According to r2SCAN meta-GGA, Ac2Th2O6Te (space group P4/nmm) has an effective mass of electrons of 0.93 m0.
At the r2SCAN meta-GGA level, HfSnO4 (space group Pnc2) shows an effective mass of electrons of 0.46 m0.
At the r2SCAN meta-GGA level, Ba4Hf3PoO12 (space group I4/m) shows an effective mass of electrons of 0.57 m0.
At the r2SCAN meta-GGA level, Ag2ZrTeO6 (space group R-3) shows an effective mass of electrons of 0.36 m0.
At the r2SCAN meta-GGA level, ordered TeI0.5Br0.5 (space group C2/m) shows an effective mass of electrons of 0.37 m0.
According to r2SCAN+rVV10, LiZnPS4 (space group I-4) has an effective mass of electrons of 1.20 m0.
According to r2SCAN meta-GGA, GaSn2TaO8 (space group P2) has an effective mass of electrons of 0.35 m0.
At the r2SCAN+rVV10 level, NaTlBi2S4 (space group P2/m) shows an effective mass of electrons of 0.21 m0.
At the r2SCAN meta-GGA level, LaCu3Se3 (space group P-31m) shows an effective mass of electrons of 1.04 m0.
According to r2SCAN meta-GGA, Ba2HfPoO6 (space group R-3) has an effective mass of electrons of 0.60 m0.
At the r2SCAN+rVV10 level, GeTe (space group Pnma) shows an effective mass of electrons of 0.25 m0.
At the r2SCAN+rVV10 level, TlBiS2 (space group Fd-3m) shows an effective mass of electrons of 0.18 m0.
According to r2SCAN meta-GGA, LiAsTe2 (space group R-3m) has an effective mass of electrons of 0.22 m0.
At the r2SCAN meta-GGA level, HgAl2O4 (space group Fd-3m) shows an effective mass of electrons of 0.27 m0.
At the r2SCAN+rVV10 level, ordered Ge0.5Si0.5As (space group P63/mmc) shows an effective mass of electrons of 0.28 m0.
At the r2SCAN+U+rVV10 level, RbVBr3 (space group P63/mmc) shows an effective mass of electrons of 4.76 m0.